Q: What does r2SCAN+rVV10 with HSE06 band edges give for MoSTe/WSeTe bilayer?
A: The conduction band offset of the top layer with respect to the bottom layer is -0.084 eV.

Q: What does r2SCAN+rVV10 with HSE06 band edges give for PtTeSe on SiH?
A: The conduction band offset of the top layer with respect to the bottom layer is -1.870 eV.

Task: estimate the r2SCAN+rVV10 with HSE06 band edges result for PtSSe/MgPSe₃ bilayer.
Answer: conduction band offset of the top layer with respect to the bottom layer -0.296 eV

Task: estimate the r2SCAN+rVV10 with HSE06 band edges result for antimonene/Mo₀.₇₅W₀.₂₅Te₂ bilayer.
Answer: conduction band offset of the top layer with respect to the bottom layer 0.261 eV